DFT results

| crystal | symmetry | case | functional | remark | result |
|---|---|---|---|---|---|
| Nb2Se6Zn | #12 | - | rVV10 | - | density of states within about 0.2 eV of the Fermi level 0.271 states/eV per atom |
| Pt2CuAl | Cmmm | - | PBEsol | - | lowest optical phonon at the zone centre (negative if imaginary) -29.16 cm⁻¹ |
| NaZnI3 | C2/m | - | rev-vdW-DF2 | - | median energy of the optical transitions 5.997 eV; hole mass (harmonic mean over directions) 0.974 m_e |
| HfIn4Rh6Ti | #38 | +2% biaxial strain in the (001) plane | PBEsol | - | density of states within about 0.4 eV of the Fermi level 0.448 states/eV per atom; energy relative to the unstrained cell 8.251 meV/atom; mean in-plane stress, positive in tension 4.220 GPa |
| WZn12 | #204 | - | PBEsol | - | lowest optical phonon at the zone centre (negative if imaginary) 39.63 cm⁻¹ |
| Ga4TeSe3 | Cm | +0.8% uniaxial strain along [010] | vdW-DF-C09 | doubtful: the differences between the cells may be largely numerical noise or rounding | electron effective mass 0.12 m_e |
| Fe2GaMn4Pb | #115 | - | PBEsol | not the ground state; doubtful: the cells may be in different spin or electronic states, so their differences needn't come from the stated change | magnetic moment 1.34 μB/atom |
| PbZn3Se3Te | Pmm2 | - | r2SCAN | - | hole mass (harmonic mean over directions) 0.768 m_e |
| Ba4Mg3Li | P4/mmm | - | PET-OMAD-S (machine-learned potential) | - | volume 39.6 Å³/atom |
| CaCl2SSr | #10 | - | rVV10 | - | formation energy -2.52 eV/atom |
| C4H4Cl2 | #2 | at 3 GPa | PET-OMAD-S+D3(BJ) (machine-learned potential) | - | volume 10.5 Å³/atom |
| AlAuSi2V4 | #187 | - | LDA | - | formation energy 0.10 eV/atom |